Calculated properties

Q: What does r2SCAN+rVV10 and r2SCAN give for Cu2WS4 (P-42m, tetragonal)?
A: The maximum e33 over all directions is 0.05 C/m2, the maximum longitudinal piezoelectric strain coefficient is 1.9 pC/N, the highest shear-mode piezoelectric charge coefficient is 3.7 pC/N, the magnitude of the hydrostatic piezoelectric coefficient dh is 0.0 pC/N, the maximum longitudinal piezoelectric voltage coefficient g33* is 36.2 mV m/N and the maximum k_t² is 0.1 %.

Q: What does r²SCAN give for MgCdZn2O4 (I-42m)?
A: The maximum e33 over all directions is 0.99 C/m2, the maximum longitudinal piezoelectric strain coefficient is 8.7 pC/N, the highest shear-mode piezoelectric charge coefficient is 15.6 pC/N, the magnitude of the hydrostatic piezoelectric coefficient dh is 0.0 pC/N, the maximum longitudinal piezoelectric voltage coefficient g33* is 98.2 mV m/N and the maximum k_t² is 5.9 %.

Task: estimate the r²SCAN result for RbBi(SCN)4 (P2_12_12, orthorhombic).
Answer: maximum e33 over all directions 0.09 C/m2, maximum longitudinal piezoelectric strain coefficient 6.1 pC/N, highest shear-mode piezoelectric charge coefficient 15.4 pC/N, magnitude of the hydrostatic piezoelectric coefficient dh 0.0 pC/N, maximum longitudinal piezoelectric voltage coefficient g33* 51.9 mV m/N and maximum k_t² 0.3 %

Task: estimate the r2SCAN+rVV10 and r2SCAN result for CuPt-ordered In2AsP (R3m).
Answer: maximum e33 over all directions 0.03 C/m2, maximum longitudinal piezoelectric strain coefficient 0.3 pC/N, highest shear-mode piezoelectric charge coefficient 0.6 pC/N, magnitude of the hydrostatic piezoelectric coefficient dh 0.1 pC/N, maximum longitudinal piezoelectric voltage coefficient g33* 2.8 mV m/N and maximum k_t² 0.0 %

Q: What does r2SCAN and HSE06 give for Nd3BeCrS7 (P63)?
A: The maximum e33 over all directions is 0.86 C/m2, the maximum longitudinal piezoelectric strain coefficient is 12.3 pC/N, the highest shear-mode piezoelectric charge coefficient is 14.2 pC/N, the magnitude of the hydrostatic piezoelectric coefficient dh is 3.1 pC/N, the maximum longitudinal piezoelectric voltage coefficient g33* is 85.5 mV m/N and the maximum k_t² is 5.1 %.

Q: What does r²SCAN give for NaNbS6 (Cc, monoclinic)?
A: The maximum e33 over all directions is 0.35 C/m2, the maximum longitudinal piezoelectric strain coefficient is 25.2 pC/N, the highest shear-mode piezoelectric charge coefficient is 32.4 pC/N, the magnitude of the hydrostatic piezoelectric coefficient dh is 6.3 pC/N, the maximum longitudinal piezoelectric voltage coefficient g33* is 290 mV m/N and the maximum k_t² is 5.1 %.

Q: What does r²SCAN give for Pr4O4(PO4)Cl (Pmn2_1, orthorhombic)?
A: The maximum e33 over all directions is 0.71 C/m2, the maximum longitudinal piezoelectric strain coefficient is 11.0 pC/N, the highest shear-mode piezoelectric charge coefficient is 29.0 pC/N, the magnitude of the hydrostatic piezoelectric coefficient dh is 0.5 pC/N, the maximum longitudinal piezoelectric voltage coefficient g33* is 63.8 mV m/N and the maximum k_t² is 2.2 %.

Q: What does r2SCAN+rVV10 and r2SCAN give for Ga2TeS2 (I41md)?
A: The maximum e33 over all directions is 0.10 C/m2, the maximum longitudinal piezoelectric strain coefficient is 2.6 pC/N, the highest shear-mode piezoelectric charge coefficient is 3.5 pC/N, the magnitude of the hydrostatic piezoelectric coefficient dh is 0.8 pC/N, the maximum longitudinal piezoelectric voltage coefficient g33* is 39.5 mV m/N and the maximum k_t² is 0.3 %.

Q: What does r2SCAN+rVV10 and r2SCAN give for AgZn2InTe4 (I-42m, tetragonal)?
A: The maximum e33 over all directions is 0.00 C/m2, the maximum longitudinal piezoelectric strain coefficient is 0.1 pC/N, the highest shear-mode piezoelectric charge coefficient is 0.2 pC/N, the magnitude of the hydrostatic piezoelectric coefficient dh is 0.0 pC/N, the maximum longitudinal piezoelectric voltage coefficient g33* is 0.9 mV m/N and the maximum k_t² is 0.0 %.

Q: What does r2SCAN+rVV10 and r2SCAN give for BaAgAuGeSe4 (C2)?
A: The maximum e33 over all directions is 0.21 C/m2, the maximum longitudinal piezoelectric strain coefficient is 14.7 pC/N, the magnitude of the hydrostatic piezoelectric coefficient dh is 0.9 pC/N, the maximum longitudinal piezoelectric voltage coefficient g33* is 120 mV m/N, the maximum k_t² is 0.9 % and the maximum e31,f is 0.35 C/m2.

Q: What does r²SCAN give for gehlenite Ca2Al2SiO7?
A: The maximum e33 over all directions is 0.30 C/m2, the maximum longitudinal piezoelectric strain coefficient is 3.4 pC/N, the highest shear-mode piezoelectric charge coefficient is 8.6 pC/N, the magnitude of the hydrostatic piezoelectric coefficient dh is 0.0 pC/N, the maximum longitudinal piezoelectric voltage coefficient g33* is 43.5 mV m/N and the maximum k_t² is 0.6 %.

Q: What does r2SCAN+rVV10 and r2SCAN give for KYGeS4 (P2_1, monoclinic)?
A: The maximum e33 over all directions is 0.27 C/m2, the maximum longitudinal piezoelectric strain coefficient is 3.8 pC/N, the highest shear-mode piezoelectric charge coefficient is 7.6 pC/N, the magnitude of the hydrostatic piezoelectric coefficient dh is 1.1 pC/N, the maximum longitudinal piezoelectric voltage coefficient g33* is 50.6 mV m/N and the maximum k_t² is 1.0 %.

Task: estimate the r2SCAN+rVV10 and r2SCAN result for cinnabar-type HgSe (P3221).
Answer: maximum e33 over all directions 0.35 C/m2, maximum longitudinal piezoelectric strain coefficient 29.0 pC/N, highest shear-mode piezoelectric charge coefficient 68.3 pC/N, magnitude of the hydrostatic piezoelectric coefficient dh 0.0 pC/N, maximum longitudinal piezoelectric voltage coefficient g33* 130 mV m/N and maximum k_t² 1.6 %

Task: estimate the r2SCAN+rVV10 and r2SCAN result for Rb2Se2 (P-62m, hexagonal).
Answer: maximum e33 over all directions 0.03 C/m2, maximum longitudinal piezoelectric strain coefficient 2.3 pC/N, highest shear-mode piezoelectric charge coefficient 4.6 pC/N, magnitude of the hydrostatic piezoelectric coefficient dh 0.0 pC/N, maximum longitudinal piezoelectric voltage coefficient g33* 56.2 mV m/N and maximum k_t² 0.1 %

Task: estimate the r2SCAN+rVV10 and r2SCAN result for AgAlSnTe4 (I-4).
Answer: maximum e33 over all directions 0.17 C/m2, maximum longitudinal piezoelectric strain coefficient 4.6 pC/N, highest shear-mode piezoelectric charge coefficient 14.8 pC/N, magnitude of the hydrostatic piezoelectric coefficient dh 0.0 pC/N, maximum longitudinal piezoelectric voltage coefficient g33* 43.3 mV m/N and maximum k_t² 0.4 %

Task: estimate the r2SCAN and HSE06 result for BaRhSbO6 (P312, trigonal).
Answer: maximum e33 over all directions 0.23 C/m2, maximum longitudinal piezoelectric strain coefficient 3.1 pC/N, highest shear-mode piezoelectric charge coefficient 6.6 pC/N, magnitude of the hydrostatic piezoelectric coefficient dh 0.0 pC/N, maximum longitudinal piezoelectric voltage coefficient g33* 23.2 mV m/N and maximum k_t² 0.2 %